{"formula": "a-Al2O3 at 7.2 OH nm⁻² with surface-bound O-Ru(C6H6)(chd·H)* from the Ru(C6H6)(chd) + O-H* step that moves H onto chd", "case": "H2 adsorbed, cell footprint 1.11 nm², gas pressure set to 10 Pa", "xc": "transition-state theory on rev-vdW-DF2//r²SCAN+rVV10", "remark": "not checked against measurements; one patch of a glass that a learned potential made; the slab has a lower form", "log10 of the equilibrium fractional coverage by the intact molecule, ignoring reactions (250 °C)": -7.7}
{"formula": "(110)-oriented silicon terminated with one hydrogen per topmost surface atom", "case": "Si3H8 adsorbed, cell footprint 1.25 nm², gas pressure set to 10 Pa", "xc": "transition-state theory on rev-vdW-DF2//r²SCAN+rVV10", "remark": "not checked against measurements", "log10 of the equilibrium fractional coverage by the intact molecule, ignoring reactions (250 °C)": -9.4}
{"formula": "wz-CoO(0001) with 5.7 bridging OH nm⁻², as a model of the native oxide on cobalt", "case": "MoO2Cl2 adsorbed on a full inhibitor layer of 3-hexyne (bound by hexyne + H* → C6H11*; 2.8 per nm²), less one molecule per cell,, cell footprint 1.40 nm², gas pressure set to 10 Pa", "xc": "transition-state theory on r²SCAN+rVV10", "remark": "not checked against measurements; with estimated vibrations", "log10 of the equilibrium fractional coverage by the intact molecule, ignoring reactions (400 °C)": 0.0}
{"formula": "amorphous HfO2 with 6.7 OH per nm²", "case": "tetrakis(dimethylamido)hafnium adsorbed on a full inhibitor layer of benzotriazole (bound by benzotriazole + OH* → C6H4N3* + H2O; 4.2 per nm²), 1.19 nm² cell, gas at 10 Pa", "xc": "transition-state theory on HSE06-D3(BJ)//r²SCAN+rVV10", "remark": "not checked against measurements; one patch of a glass that a learned potential made; with estimated vibrations", "log10 of the equilibrium fractional coverage by the intact molecule, ignoring reactions (250 °C)": -7.9}
{"formula": "pristine W(110)", "case": "MoCl5 adsorbed on a full inhibitor layer of 1,2-ethanedithiol (bound by ethanedithiol → C2H5S2* + ½ H2; 3.4 per nm²), cell footprint 1.48 nm², gas pressure set to 10 Pa", "xc": "transition-state theory on rev-vdW-DF2//r²SCAN+rVV10", "remark": "not checked against measurements; the adsorbed precursor is ionized, so this holds only at about one per cell; with estimated vibrations", "log10 of the equilibrium fractional coverage by the intact molecule, ignoring reactions (400 °C)": 0.0}
{"formula": "amorphous WO3 with 4.1 OH per nm² (a model of tungsten's native oxide), carrying the product of MoF6 → MoF5* + F*", "case": "H2 adsorbed, cell footprint 1.46 nm², gas pressure set to 10 Pa", "xc": "transition-state theory on rev-vdW-DF2//r²SCAN+rVV10", "remark": "not checked against measurements; one patch of a glass that a learned potential made; the precursor's own reaction is doubtful", "log10 of the equilibrium fractional coverage by the intact molecule, ignoring reactions (250 °C)": -8.0}
{"formula": "bare Rh(111)", "case": "MoO2Cl2 adsorbed on a full inhibitor layer of aniline (bound by aniline → C6H6N* + ½ H2; 3.0 per nm²), less one molecule per cell,, 0.99 nm² cell, gas at 10 Pa", "xc": "transition-state theory on rev-vdW-DF2//r²SCAN+rVV10", "remark": "not checked against measurements; its electronic state is in doubt; r2SCAN+rVV10's magnetism here may be an artefact; with estimated vibrations", "log10 of the equilibrium fractional coverage by the intact molecule, ignoring reactions (400 °C)": 0.0}
{"formula": "amorphous MoO3 with 4.1 OH per nm² (a model of molybdenum's native oxide), carrying the product of Mo(cht)(CO)3 → Mo(cht)(CO)2* + CO", "case": "H2 adsorbed, 1.46 nm² cell, gas at 10 Pa", "xc": "transition-state theory on rev-vdW-DF2//r²SCAN+rVV10", "remark": "not checked against measurements; one patch of a glass that a learned potential made; the precursor's own reaction is doubtful; the reference surface relaxed to a lower form", "log10 of the equilibrium fractional coverage by the intact molecule, ignoring reactions (250 °C)": -5.8}
{"formula": "bare Pnma-NiSi(010) (b < a, c)", "case": "MoF6 adsorbed, cell footprint 1.13 nm², gas pressure set to 10 Pa", "xc": "transition-state theory on optB88-vdW//r²SCAN+rVV10", "remark": "not checked against measurements; a lower, reacted state exists; the adsorbed molecule has a nearly broken bond; the slab has a lower form", "log10 of the equilibrium fractional coverage by the intact molecule, ignoring reactions (250 °C)": 0.0}
{"formula": "Mo(110), with half a layer of O in threefold hollows (2×1)", "case": "MoO2Cl2 adsorbed on a full inhibitor layer of aniline (bound by aniline → C6H6N* + ½ H2; 3.9 per nm²), 1.82 nm² cell, gas at 10 Pa", "xc": "transition-state theory on rev-vdW-DF2//r²SCAN+rVV10", "remark": "not checked against measurements; with estimated vibrations", "log10 of the equilibrium fractional coverage by the intact molecule, ignoring reactions (400 °C)": -10.0}
{"formula": "pristine Cu(111)", "case": "bis(cyclopentadienyl)dimethylhafnium adsorbed on a full inhibitor layer of acetylacetone (enol) (bound by Hacac → C5H7O2* + ½ H2; 2.7 per nm²), cell footprint 1.48 nm², gas pressure set to 10 Pa", "xc": "transition-state theory on optB88-vdW//r²SCAN+rVV10", "remark": "not checked against measurements; with estimated vibrations", "log10 of the equilibrium fractional coverage by the intact molecule, ignoring reactions (250 °C)": -6.5}
{"formula": "amorphous SiO2 film surface with an areal OH density of 4.1/nm²", "case": "Co(CO)3(NO) adsorbed on a full inhibitor layer of (dimethylamino)trimethylsilane (bound by SiMe3(NMe2) + H* → SiC3H9* + C2H7N; 2.8 per nm²), less one molecule per cell,, cell footprint 1.45 nm², gas pressure set to 10 Pa", "xc": "transition-state theory on HSE06-D3(BJ)//r²SCAN+rVV10", "remark": "not checked against measurements; its electronic state is in doubt; one patch of a glass that a learned potential made; the slab has a lower form; with estimated vibrations", "log10 of the equilibrium fractional coverage by the intact molecule, ignoring reactions (250 °C)": -8.3}
{"formula": "pristine Ru(0001)", "case": "bis(cyclopentadienyl)dimethylhafnium adsorbed on a full inhibitor layer of trimethoxy(propyl)silane (bound by Si(nPr)(OMe)3 → SiC6H15O3* + ½ H2; 1.9 per nm²), less one molecule per cell,, cell footprint 1.57 nm², gas pressure set to 10 Pa", "xc": "transition-state theory on rev-vdW-DF2//r²SCAN+rVV10", "remark": "not checked against measurements; with estimated vibrations", "log10 of the equilibrium fractional coverage by the intact molecule, ignoring reactions (250 °C)": -1.5}
{"formula": "hydroxylated hexagonal La2O3(0001), with 10.0 OH per nm²", "case": "MoCl5 adsorbed on a full inhibitor layer of aniline (bound by aniline + OH* → C6H6N* + H2O; 3.3 per nm²), less one molecule per cell,, 1.20 nm² cell, gas at 10 Pa", "xc": "transition-state theory on r²SCAN+rVV10", "remark": "not checked against measurements; the adsorbed precursor is ionized, so this holds only at about one per cell; the slab has a lower form; the surface has many forms, and lower ones may exist; with estimated vibrations", "log10 of the equilibrium fractional coverage by the intact molecule, ignoring reactions (400 °C)": -2.1}
{"formula": "amorphous TiO2 film surface with an areal OH density of 4.1/nm²", "case": "HfCl4 adsorbed on a full inhibitor layer of trimethoxy(propyl)silane (bound by Si(nPr)(OMe)3 + H* → SiC5H13O2* + CH4O; 2.0 per nm²), cell footprint 1.46 nm², gas pressure set to 10 Pa", "xc": "transition-state theory on HSE06-D3(BJ)//r²SCAN+rVV10", "remark": "not checked against measurements; it binds more strongly between the inhibitors; one patch of a glass that a learned potential made; with estimated vibrations", "log10 of the equilibrium fractional coverage by the intact molecule, ignoring reactions (250 °C)": -0.1}
{"formula": "pristine Pt(111)", "case": "tricarbonyl(trimethylenemethane)ruthenium adsorbed on a full inhibitor layer of pyridine (bound by pyridine → C5H4N* + ½ H2; 4.2 per nm²), less one molecule per cell,, cell footprint 1.67 nm², gas pressure set to 10 Pa", "xc": "transition-state theory on r²SCAN+rVV10", "remark": "not checked against measurements; it binds more strongly between the inhibitors; with estimated vibrations", "log10 of the equilibrium fractional coverage by the intact molecule, ignoring reactions (250 °C)": -8.6}
{"formula": "non-crystalline RuO2 skin on Ru(0001) carrying 3.8 OH groups per nm² (native oxide of ruthenium, modelled)", "case": "HfCl4 adsorbed on a full inhibitor layer of 3-hexyne (bound by hexyne → C6H10*; 0.6 per nm²), cell footprint 1.57 nm², gas pressure set to 10 Pa", "xc": "transition-state theory on rev-vdW-DF2//r²SCAN+rVV10", "remark": "not checked against measurements; its electronic state is in doubt; one patch of a glass that a learned potential made; with estimated vibrations", "log10 of the equilibrium fractional coverage by the intact molecule, ignoring reactions (250 °C)": 0.0}
{"formula": "H-terminated 4H-SiC(0001) (one H per surface Si atom)", "case": "bis(ethylbenzene)molybdenum adsorbed, cell footprint 0.98 nm², gas pressure set to 10 Pa", "xc": "transition-state theory on HSE06-D3(BJ)//r²SCAN+rVV10", "remark": "not checked against measurements; a structure isn't fully relaxed; crowded by its periodic images; on the hexagonally stacked one of this polytype's two terraces", "log10 of the equilibrium fractional coverage by the intact molecule, ignoring reactions (250 °C)": -5.5}
{"formula": "bare TiN(100)", "case": "bis(cyclopentadienyl)nickel adsorbed on a full inhibitor layer of aniline (bound by aniline → C6H6N* + ½ H2; 4.5 per nm²), less one molecule per cell,, 1.78 nm² cell, gas at 10 Pa", "xc": "transition-state theory on optB88-vdW//r²SCAN+rVV10", "remark": "not checked against measurements; with estimated vibrations", "log10 of the equilibrium fractional coverage by the intact molecule, ignoring reactions (250 °C)": -5.4}
{"formula": "bare WC(0001) with an outermost W layer", "case": "tetrakis(dimethylamido)hafnium adsorbed on a full inhibitor layer of aniline (bound by aniline → C6H6N* + ½ H2; 3.4 per nm²), less one molecule per cell,, cell footprint 0.88 nm², gas pressure set to 10 Pa", "xc": "transition-state theory on rev-vdW-DF2//r²SCAN+rVV10", "remark": "not checked against measurements; crowded by its periodic images; the layer has a lower form; with estimated vibrations", "log10 of the equilibrium fractional coverage by the intact molecule, ignoring reactions (250 °C)": -6.2}
{"formula": "bare TiSi2 (C54) (001)", "case": "H2O adsorbed on a full inhibitor layer of bis(dimethylamino)dimethylsilane (bound by SiMe2(NMe2)2 → SiC4H12N* + C2H6N*; 1.3 per nm²), cell footprint 1.57 nm², gas pressure set to 10 Pa", "xc": "transition-state theory on rev-vdW-DF2//r²SCAN+rVV10", "remark": "r2SCAN+rVV10 missed its lab check on layers' densities and losses; the slab has a lower form", "log10 of the equilibrium fractional coverage by the intact molecule, ignoring reactions (250 °C)": -5.5}
{"formula": "cobalt (0001) with 100% of its fcc hollows filled by adsorbed H", "case": "MoF6 adsorbed, cell footprint 0.84 nm², gas pressure set to 10 Pa", "xc": "transition-state theory on r²SCAN+rVV10", "remark": "not checked against measurements; another reaction may be faster; crowded by its periodic images; the adsorbed molecule is an ion", "log10 of the equilibrium fractional coverage by the intact molecule, ignoring reactions (250 °C)": -4.9}